Computed values

Within GGA-PBEsol, orthorhombic Y-Al compound Y₂Al (space group Pnma) is found to have a magnetic moment of 0.00 μB/atom.

Within r²SCAN, monoclinic NaInC₂O₆ (space group P2₁/c) is found to have a formation energy of -1.70 eV/atom.

Within r2SCAN+rVV10, LiLaS2 (space group R-3m) (remark: without LO-TO splitting) is found to have a highest zone-center phonon of 281 cm-1.

tetragonal NaThH₄ (sodium thorium hydride) (space group P4/mmm) was studied in r²SCAN, where its resistivity at 300 K equals 30.3 μΩ cm.

Within r2SCAN+rVV10, for the best-conducting or the mean polarisation, hexagonal BiTaSe₂ (bismuth tantalum selenide) (space group P6̄m2) (wavelength: 633, thickness: 10) is found to have an energy of the lowest plasmon for the best-conducting or the mean polarisation of 19.60 eV.

Within HSE, orthorhombic CdBe₂Br₆ (cadmium beryllium bromide) (space group Pmm2) is found to have a calculated least direct gap of 3.88 eV.

Within r²SCAN, orthorhombic RbNaBeI₄ (rubidium sodium beryllium iodide) (space group Pnma) is found to have a magnetic moment of 0.00 μB/atom.

Within r2SCAN+U, rhombohedral NiMnSc₂O₆ (nickel manganese scandium oxide) (space group R3) is found to have a largest atomic moment of 2.57 μB, a magnetisation of 0.11 T and a lead of parallel spins over the best other order of -5 meV per magnetic atom.

rhombohedral rubidium germanium bromide (space group R3m) was studied in r2SCAN, of the electrons alone, at long wavelengths, where its birefringence equals 0.004 and its refractive index equals 2.353.

Within the Bethe-Salpeter equation (on r2SCAN's bands), rhombohedral BaSrO₂ (barium strontium oxide) (space group R3̄m) is found to have a binding energy of the lowest singlet exciton by the Bethe-Salpeter equation of 0.408 eV.

cubic LaRa₂SbO₆ (space group Fm3̄m) was studied in r²SCAN, where its bulk modulus equals 128 GPa.

Within Boltzmann equation in PET-MAD, on a structure that the potential relaxed and DFT didn't, orthorhombic RbKO₂ (rubidium potassium oxide) (space group C222₁) (temperature: 300) is found to have a mean lattice thermal conductivity at 300 K by the Boltzmann equation in a learned potential of 1.32 W/(m K), a lattice thermal conductivity in its best direction at 300 K by the Boltzmann equation in a learned potential of 1.49 W/(m K), a lattice thermal conductivity in its worst direction at 300 K by the Boltzmann equation in a learned potential of 1.16 W/(m K), a ratio of the best direction's lattice thermal conductivity to the worst's at 300 K by the Boltzmann equation in a learned potential of 1.28, a mean lattice thermal conductivity with one isotope of each element at 300 K by the Boltzmann equation in a learned potential of 1.32 W/(m K) and a mean width of the phonons, as a share of their frequency, at 300 K by the Boltzmann equation in a learned potential of 7.9 %.